Computed values

Formula & Symmetry & System & Theory & Formation energy from the elements [eV atom⁻¹] \\
\hline
V₂SiSe₅ & C2/m & - & r2SCAN+rVV10 & -0.78 \\
NbAl2C3 & P-3m1 & - & r2SCAN+rVV10 & -0.28 \\
omega-Zr & - & treated as non-magnetic & r2SCAN & 0.00 \\
Mg₂NbN₃ & Amm2 & - & r2SCAN & -0.88 \\